Computed values

formula & case & method & remark & result \\
\hline
CHOH* fragmentation step giving CH* + OH* on an Pt(111) slab & - & r2SCAN+rVV10//rev-vdW-DF2 & the same calculation in rev-vdW-DF2 missed its lab check & activation barrier from the adsorbed reactant 1.04 eV \\
reaction Mo(CH2CHCH2)Cp(CO)2* → Mo(CH2CHCH2)Cp(CO)* + CO* on Mo(110) precovered with 1.1 (Cp) per nm² & 1.75 nm² cell & RPBE//rev-vdW-DF2 & it may split as it lands & activation barrier from the adsorbed reactant 0.31 eV \\
the reaction ring-C5* → CCCCC* on Rh(111) & ring-C5: a ring of bare carbon atoms & r2SCAN+rVV10//rev-vdW-DF2 & the same calculation in rev-vdW-DF2 missed its lab check; the slab's lower magnetic state isn't used & activation barrier from the adsorbed reactant 0.28 eV \\
the reaction Ti(N(CH3)2)3(Cp)* → Ti(N(CH3)2)2(Cp)* + N(CH3)2* on N/Ti-terminated TiN(100) & - & optB88-vdW//rev-vdW-DF2 & the same calculation in rev-vdW-DF2 missed its lab check & activation barrier from the adsorbed reactant 1.00 eV; energy of the transition state relative to the gas-phase reactant -0.13 eV \\
dissociation of Ta(NH$_2$)Cl$_4$* into Ta(NH$_2$)Cl$_3$* and Cl* on N-terminated ε-TaN(10$\bar{1}$1) & - & optB88-vdW//rev-vdW-DF2 & the same calculation in rev-vdW-DF2 missed its lab check; a bond is so stretched that an adsorbate may be little more than its pieces & activation barrier from the adsorbed reactant 0.07 eV \\
the reaction Ni(acac)* → Ni(CH3C(O)CHC(CH2)O)* + H* on Si-terminated NiSi2(111) & acac: acetylacetonate & RPBE//rev-vdW-DF2 & the barrier may be far too high, as the path may not begin at the reactant's lowest pose & activation barrier from the adsorbed reactant 1.21 eV \\
dissociation of adsorbed AlHI into adsorbed AlI and H on the Al/Rh-terminated RhAl(110) surface & - & RPBE//rev-vdW-DF2 & a bond is so stretched that an adsorbate may be little more than its pieces & activation barrier from the adsorbed reactant 0.02 eV \\
elementary step CHOH* + * → COH* + H* on Ru(10$\bar{1}$5) & - & r2SCAN+rVV10//rev-vdW-DF2 & the same calculation in rev-vdW-DF2 missed its lab check & activation barrier from the adsorbed reactant 0.32 eV \\
reaction CH2C* → CH2* + C* on Si-terminated TiSi(210) (axes b < c < a) & - & rev-vdW-DF2 & this method missed its lab check & activation barrier from the adsorbed reactant 1.81 eV \\
reaction HiPr-amd* → iPr-amd* + H* on Al-terminated θ-CuAl2(001) & HiPr-amd: N,N'-diisopropylacetamidine, iPr-amd: N,N'-diisopropylacetamidinate & rev-vdW-DF2 & this method missed its lab check & activation barrier from the adsorbed reactant 1.14 eV; energy of the transition state relative to the gas-phase reactant -0.71 eV \\
dissociation of adsorbed CH$_2$C(N)NH into adsorbed CH$_2$C(N)N and H on the Ni/Si-terminated NiSi(111) surface & - & rev-vdW-DF2 & this method missed its lab check; the surface itself rearranges & activation barrier from the adsorbed reactant 1.47 eV \\
adsorbed-state dissociation Co(CH$_3$NC(CH$_3$)NCH$_2$)* → Co* + CH$_3$NC(CH$_3$)NCH$_2$* on CoAl(110) terminated by both Al and Co & - & rev-vdW-DF2 & this method missed its lab check; the program warned about an electronic state & activation barrier from the adsorbed reactant 0.72 eV \\
dissociation of adsorbed CNH$_2$ into adsorbed CNH and H on the Al/Ir-terminated IrAl(110) surface & - & r2SCAN+rVV10//rev-vdW-DF2 & the same calculation in rev-vdW-DF2 missed its lab check & activation barrier from the adsorbed reactant 1.34 eV \\
elementary step CH$_3$C(CH$_3$)OH* + * → CH$_3$C(CH$_2$)OH* + H* on Ir(111) & - & r2SCAN+rVV10//rev-vdW-DF2 & the same calculation in rev-vdW-DF2 missed its lab check & activation barrier from the adsorbed reactant 0.42 eV \\
the reaction CHC* → CH* + C* on Mo/N-terminated β-Mo2N(001) & - & optB88-vdW//rev-vdW-DF2 & the same calculation in rev-vdW-DF2 missed its lab check; the saddle has no imaginary mode on a rigid slab; a much lower path may exist & activation barrier from the adsorbed reactant 1.69 eV \\
the reaction OSiO* → SiO* + O* on Si-terminated PtSi(011) (axes b < a < c) & - & optB88-vdW//rev-vdW-DF2 & the same calculation in rev-vdW-DF2 missed its lab check & activation barrier from the adsorbed reactant 1.67 eV \\
SiH$_2$I$_2$* → SiHI$_2$* + H* on Si-terminated HfSi(210) (b < c < a) & - & RPBE//rev-vdW-DF2 & it probably has a faster way to split & activation barrier from the adsorbed reactant 0.18 eV; energy of the transition state relative to the gas-phase reactant -0.75 eV \\
the reaction CH2C(CH)OH* → CH2C(CH)O* + H* on Cu(111) & - & optB88-vdW//rev-vdW-DF2 & the same calculation in rev-vdW-DF2 missed its lab check & activation barrier from the adsorbed reactant 1.32 eV \\
the reaction W(N(CH3)2)2* → W(N(CH3)2)* + N(CH3)2* on W(110) & - & r2SCAN+rVV10//rev-vdW-DF2 & the same calculation in rev-vdW-DF2 missed its lab check & activation barrier from the adsorbed reactant 1.35 eV \\
Cl–Si bond cleavage in SiCl* to form Cl* and Si* on Ni-terminated δ-Ni$_2$Si(100) (axis convention b < a < c) & - & RPBE//rev-vdW-DF2 & the saddle is mainly another motion than the bond's breaking & activation barrier from the adsorbed reactant 0.52 eV \\
Ni(CO)$_4$* → Ni(CO)$_3$* + CO* on Al/Ni-terminated NiAl(110) & - & r2SCAN+rVV10//rev-vdW-DF2 & the same calculation in rev-vdW-DF2 missed its lab check & activation barrier from the adsorbed reactant 0.20 eV; energy of the transition state relative to the gas-phase reactant -0.58 eV \\
the reaction SiH3Cl* → SiH2Cl* + H* on Si-terminated C54-TiSi2(111) precovered with 8.8 Si per nm² & 1.36 nm² cell & optB88-vdW//rev-vdW-DF2 & the same calculation in rev-vdW-DF2 missed its lab check on clean surfaces' barriers & activation barrier from the adsorbed reactant 1.03 eV; reverse activation barrier from the separately adsorbed products 1.48 eV; energy of the transition state relative to the gas-phase reactant 0.63 eV \\
conversion of the SiI$_2$OC(CH$_3$)(CHC(CH$_3$)(O)) adsorbate to acetylacetonate and SiI$_2$ adspecies at the Si-terminated (111) face of CoSi$_2$ & acac: acetylacetonate & r2SCAN+rVV10//rev-vdW-DF2 & the same calculation in rev-vdW-DF2 missed its lab check & activation barrier from the adsorbed reactant 0.93 eV \\
elementary step CH$_3$C(C)CH* + * → CH$_3$C(C)C* + H* on Ni(111) & - & optB88-vdW//rev-vdW-DF2 & the same calculation in rev-vdW-DF2 missed its lab check & activation barrier from the adsorbed reactant 0.80 eV \\